Computed values

With r2SCAN+U+rVV10, we obtain for trigonal Sr₃Fe₃SbSi₂O₁₄ (P321, No. 150) a density of 4.51 g/cm³ and an energy above competing phases of 5 meV/atom.
Calculations on Ca3Ir2Ge3 (Cmcm) with r2SCAN yield a magnetic moment of 0.00 μB/atom.
With r2SCAN+U+rVV10, we obtain for monoclinic Li₄CoSbO₆ (C2, No. 5) a formation energy of -1.97 eV/atom.
Calculations on cubic Li₄CoF₇ (F-43m, No. 216) with r2SCAN+U yield a volume of 11.7 Å³/atom.